Al$_2$Mo$_3$O$_{12}$ (P2$_1$/c) by revPBE → high-frequency dielectric constant 3.07
BiCu$_3$O$_2$(SeO$_3$)$_2$Cl (Pmmn), on the r2SCAN+rVV10 structure by HSE (remark: on the structure from r²SCAN+rVV10) → high-frequency dielectric constant 3.97